Calculated properties

Task: estimate the DFT (r2SCAN) result for Mg5In12Sn2 in C2/m.
Answer: Sn 5p orbital occupancy per atom 2.5 and Sn 5p-band center vs. E<sub>F</sub> (occupied states) -3.03 eV

Task: estimate the r²SCAN+U shifted to the HSE06 gap result for rhombohedral FrCr(CO3)2 in R-3.
Answer: lowest photon energy with direct absorption coefficient α<sub>dir</sub> ≥ 1 μm⁻¹ 4.75 eV, computed E<sub>onset</sub> − E<sub>g</sub> 0.10 eV, lowest photon energy with direct absorption coefficient α<sub>dir</sub> ≥ 10 μm⁻¹ 4.82 eV, direct optical absorption coefficient α at λ = 589 nm 0.00 per μm and ideal solar cell efficiency for a 0.5 μm thick absorber with direct absorption only 0.0 %

Q: What does DFT (r2SCAN) give for AgAlS<sub>4</sub>Sn in I-4, tetragonal?
A: The shear modulus of elasticity is 16.6 GPa, the elastic modulus (E) is 43.1 GPa, the Poisson's ratio is 0.30, the mass per unit volume is 3.75 g/cm^3, the bulk modulus is 35.4 GPa and the elastic anisotropy (universal index) is 1.3.

Task: estimate the r²SCAN+rVV10 result for Cl<sub>6</sub>HgRbSb in P312, trigonal.
Answer: computed VBM–CBM gap 2.68 eV

Q: What does r²SCAN+rVV10 shifted to the HSE06 gap give for Br<sub>2</sub>Cl<sub>6</sub>Os in P2<sub>1</sub>/c, monoclinic?
A: The computed E<sub>onset</sub> − E<sub>g</sub> is 0.23 eV, the lowest photon energy with direct absorption coefficient α<sub>dir</sub> ≥ 10 μm⁻¹ is 2.06 eV, the direct optical absorption coefficient α at λ = 589 nm is 12 per μm and the ideal solar cell efficiency for a 0.5 μm thick absorber with direct absorption only is 25.1 %.

Q: What does DFT (r2SCAN) give for AlMg<sub>5</sub> in P-62m, hexagonal?
A: The unscreened Drude plasma energy is 7.28 eV, the energy of the lowest-lying plasmon is 11.71 eV, the −ε<sub>1</sub>/ε<sub>2</sub> at 633 nm is 2.7, the solar absorptivity of the opaque material is 11 %, the visible transmittance T<sub>vis</sub> at a film thickness of 10 nm is 20 % and the width of the photon-energy range with hyperbolic dispersion is 0.00 eV.

Q: What does DFT (r2SCAN) give for Mg2In3TiS8 in R-3m?
A: The shear modulus of elasticity is 26.9 GPa, the elastic modulus (E) is 72.0 GPa, the Poisson's ratio is 0.34, the mass per unit volume is 3.77 g/cm^3, the bulk modulus is 74.7 GPa and the elastic anisotropy (universal index) is 1.2.

Q: What does hybrid DFT (HSE06) give for Cr<sub>3</sub>O<sub>5</sub>Rb in C2/m, monoclinic?
A: The maximum absolute local magnetic moment on Cr (atomic-sphere integration) is 2.48 Bohr magnetons.

Q: What does DFT (r2SCAN) give for Ba3Pd4In4 in I-43m?
A: The density of states at the Fermi level is 0.50 per eV per atom.

Q: What does DFT (r2SCAN) give for TiNi in P-3?
A: The maximum integrated spin magnetization within an atomic sphere is 0.34 Bohr magnetons.

Q: What does r²SCAN+rVV10 give for Eu<sub>3</sub>GaP<sub>3</sub> in Cmce, orthorhombic?
A: The ΔH<sub>f</sub> is -1.24 eV atom⁻¹.

Q: What does DFT (r2SCAN) give for ordered Cd<sub>0.5</sub>Zn<sub>0.5</sub>O in Cmc2<sub>1</sub>, orthorhombic?
A: The ratio of bulk modulus to shear modulus is 3.91, the longitudinal wave velocity is 5.18 km s⁻¹, the transverse sound velocity is 2.26 km s⁻¹, the average elastic wave velocity v<sub>m</sub> is 2.55 km s⁻¹, the characteristic Debye temperature Θ is 324 K and the minimum phonon thermal conductivity is 0.98 W m-1 K-1.

Q: What does hybrid DFT (HSE06) give for LiPaSe<sub>2</sub> in R-3m, rhombohedral?
A: The computed VBM–CBM gap is 0.00 eV.

Q: What does hybrid DFT (HSE06) give for C<sub>7</sub>H<sub>8</sub>S<sub>3</sub> in P2<sub>1</sub>2<sub>1</sub>2<sub>1</sub>, orthorhombic?
A: The computed minimum direct energy gap is 4.43 eV and the computed fundamental gap including spin–orbit effects is 4.42 eV.

Q: What does DFT (r2SCAN) give for ZrCu4Al2 in P21/m?
A: The interband ε<sub>2</sub> at 0.5 eV is 87, the interband ε<sub>2</sub> at 0.75 eV is 57, the interband ε<sub>2</sub> at 1 eV is 38, the interband ε<sub>2</sub> at 1.25 eV is 29, the interband ε<sub>2</sub> at 1.5 eV is 26 and the interband ε<sub>2</sub> at 2 eV is 19.

Task: estimate the r²SCAN+U result for H<sub>2</sub>Li<sub>2</sub>MnO<sub>10</sub>P<sub>2</sub>V in P-1, triclinic.
Answer: avg. spin mag. moment per Mn (own + induced) 4 Bohr magnetons and avg. spin mag. moment per V (own + induced) 2 Bohr magnetons

Task: estimate the DFT (r2SCAN) result for C<sub>2</sub>Sc<sub>4</sub>SeTe in P-6m2, hexagonal (remark: metallic, and in good metals electrons carry most of the heat).
Answer: ratio of bulk modulus to shear modulus 1.50, longitudinal wave velocity 6.64 km s⁻¹, transverse sound velocity 3.95 km s⁻¹, average elastic wave velocity v<sub>m</sub> 4.37 km s⁻¹, characteristic Debye temperature Θ 503 K and minimum phonon thermal conductivity 1.2 W m-1 K-1

Task: estimate the DFT (r2SCAN) result for NbMoRhPt in Pmmm.
Answer: unscreened Drude plasma energy 6.49 eV, minimum principal-axis bare plasma energy ħω_p,min 6.37 eV, energy of the lowest-lying plasmon 13.00 eV, solar absorptivity of the opaque material 35 %, visible transmittance T<sub>vis</sub> at a film thickness of 10 nm 10 % and width of the photon-energy range with hyperbolic dispersion 0.00 eV

Q: What does r²SCAN+U+rVV10 give for manganese(IV) sulfate in C2/m, monoclinic?
A: The Mn-site V<sub>zz</sub> is -1.91 ×10²¹ V/m², the η of the EFG at Mn is 0.24, the Mn quadrupolar coupling magnitude is 15.3 MHz, the highest nuclear quadrupole resonance frequency of manganese is 4.53 MHz, the S-site V<sub>zz</sub> is -5.16 ×10²¹ V/m² and the η of the EFG at S is 0.00.

Task: estimate the DFT (r2SCAN) result for CaIrO3 in R-3c.
Answer: average Bader charge of Ca 1.61 e, average Bader charge of Ir 1.74 e and average Bader charge of O -1.12 e

Task: estimate the DFT (r2SCAN) result for BiCeLi<sub>2</sub>S<sub>4</sub> in P2/m, monoclinic.
Answer: ΔH<sub>f</sub> -1.45 eV atom⁻¹

Q: What does DFT (r2SCAN) give for GePrSc in I4/mmm, tetragonal?
A: The reflectivity at 450 nm is 46 %, the reflectivity at 550 nm is 46 %, the reflectivity at 633 nm is 50 % and the reflectivity at 650 nm is 50 %.

Task: estimate the r²SCAN+rVV10 result for BiRb<sub>3</sub>S<sub>3</sub> in P2<sub>1</sub>3, cubic.
Answer: ΔH<sub>f</sub> -1.14 eV atom⁻¹

Task: estimate the r²SCAN+rVV10 result for lanthanum bismuthide in Fm-3m, cubic.
Answer: interband ε<sub>2</sub> at 3 eV 12 and interband ε<sub>2</sub> at 5 eV 10